Computed values

Within HISS, substitutional Cl at the O site in a-InGaZnO with In:Ga:Zn = 4:1:1 (O site with d(O–Ga) = 2.07 Å and d(O–In) = 2.18, 2.19, 2.20 Å in the defect-free cell, εF at CBM, μ = ½E(Cl2) and ½E(O2)) (remark: a learned potential made the glass; not checked against measurements; one site in one model) is found to have a formation energy in charge state +1 of 2.70 eV.

The reaction C2H5O* + H2O → EtOH + OH* at a full inhibitor layer of ethanol (bound by EtOH → C2H5O* + ½ H2; 5.7 per nm²) on clean (0001) surface of ruthenium (slab cell with a surface area of 1.57 nm²) was studied in r2SCAN+rVV10, where its Bader net atomic charge of the reacting Ru at the saddle point equals 0.23 e and its Bader net atomic charge of the reacting H at the saddle point equals 0.63 e.

an isolated Zn⁰–Kr⁰ atom pair (pair energy minus the sum of the isolated-atom energies, lowest state found) was studied in scalar-relativistic ωB97M-V (remark: not checked against measurements), where its pair interaction energy at an interatomic distance of 1.2 Å equals 52.32 eV, its pair interaction energy at an interatomic distance of 1.3 Å equals 35.38 eV, its pair interaction energy at an interatomic distance of 1.4 Å equals 24.17 eV, its pair interaction energy at an interatomic distance of 1.5 Å equals 16.70 eV, its pair interaction energy at an interatomic distance of 1.6 Å equals 11.69 eV and its pair interaction energy at an interatomic distance of 1.8 Å equals 5.996 eV.

A Zn atom (bonded to 5 O at 1.95 to 2.14 Å) in a-InGaZnO4 (cooling rate 270 K/ps) (quenched sample no. 7, free of defects) was studied in LAK on r2SCAN geometries (remark: such values missed their lab check; a learned potential made the glass), where its ⁶⁷Zn quadrupolar coupling constant C_Q equals -6.7 MHz.

Within ωB97M-V without VV10//ωB97X-D3(BJ), gaseous Ni(CO)3(NCMe) (name: (acetonitrile)tricarbonylnickel) (remark: not checked against measurements) is found to have an orientationally averaged static electronic polarizability of 16.0 Å³.

a perovskite SrHfO3 supercell of 8 formula units with 1 Hf replaced by Mg and another 2 by Ta (lowest arrangement found, stress-free, space group P-1, pseudocubic axes a ≤ b ≤ c, single domain at 0 K and fixed strain) was studied in LDA (remark: the same calculation in r2SCAN+rVV10 missed its lab check), where its smallest eigenvalue of the static dielectric tensor equals 27.3, its intermediate principal value of the static permittivity tensor equals 29.4 and its largest principal static dielectric constant equals 36.5.

Within LC-ωPBE, a Ga DB backed by three N atoms near the interface of SiO2 with the polar faces of Al0.25Ga0.75N (0.6 Å into the Al0.25Ga0.75N from interface 1, the metal face, (0001), of Al0.25Ga0.75N against SiO2, total charge 0, reaction: Ga• + HF → Ga-F + H) (remark: one path at one site in one model; the released atom ends up bonded, not free; an end point may not be fully relaxed; the start is hardly a minimum; the path dips below its end; not checked against measurements) is found to have a ΔE = E_final − E_initial of -1.15 eV.

the gas-phase ion-pair formation e⁻ + InCl2(OtBu) → InCl2⁻ + OtBu⁺ (rearranged) + e⁻ was studied in ωB97M-V//ωB97X-D3(BJ) (remark: not checked against measurements), where its 0 K thermochemical limit for the reaction equals 5.56 eV.

A C atom (in C9H17N2O3Zr; bonded to 2 H, N and O) of the adsorbed product of the step O-Zr(C5H5)(NMe2)2* + O3 → O-Zr(C5H5)(NMe2)(NMeCH2-OOOH)* (earlier: ZrCp(NMe2)3 binds at O-H and loses NMe2 as HNMe2) on α-cristobalite SiO2(101) surface with 4.9 single silanol groups per nm² (adsorption density 0.61 nm⁻²) was studied in r2SCAN on r2SCAN+rVV10 geometries (remark: the product may have lower forms), where its net Bader charge of the carbon atom in the ground state equals 0.82 e, its final-state Bader charge of C, including the core-hole charge equals -0.31 e and its core-hole-induced increase in the adsorbate's Bader electron count (overestimates CT) equals 0.09.

The reaction MoCp2H2 → MoH(C5H5)2* + H* (MoCp2H2 = bis(cyclopentadienyl)dihydridomolybdenum) at a full inhibitor layer of bis(dimethylamino)dimethylsilane (bound by SiMe2(NMe2)2 → SiC4H12N* + C2H6N*; 1.3 per nm²) on clean (110) surface of tungsten (1.48 nm² supercell, gas pressure 10 Pa) was studied in transition-state theory on rev-vdW-DF2//r2SCAN+rVV10 (remark: not checked against measurements; from a constrained structure, not a true saddle; the inhibitors move aside, over an unknown barrier; the top may be a constrained point on the way into the layer; with estimated vibrations), where its common logarithm of the forward reaction rate coefficient (per second, from the adsorbed state) at 250 °C equals -7.5.

Within r²SCAN, an O atom (bonded to 1 Ga and 2 Zn; 2.84 Å from the defect) at an O vacancy holding two H (charge 0; as two H on metals; the missing O was bonded to 2 Ga and 1 Zn; nearest metals Ga at 1.8 Å, Zn at 2.0 Å, Zn at 2.5 Å, Zn at 2.6 Å and Zn at 3.5 Å) in amorphous Ga-Zn-O with Ga:Zn = 1:2 (remark: not checked against measurements; a learned potential made the glass; includes a lasting rearrangement of the glass; with the core hole its sign may differ) is found to have an O 1s binding energy shift without final-state effects, relative to the O average in the defect-free film of -0.26 eV and an initial-state chemical shift of the O 1s XPS binding energy from the same atom's defect-free value of -0.18 eV.

the gas-phase dissociative ionization e⁻ + Ta(NtBu)Br → Ta(NtBu) + Br⁺ + 2 e⁻ was studied in r2SCAN-D4//ωB97X-D3(BJ) (remark: not checked against measurements; includes a large, rough spin-orbit shift; a ground state's spin is unsure), where its 0 K thermochemical limit for the reaction equals 16.01 eV.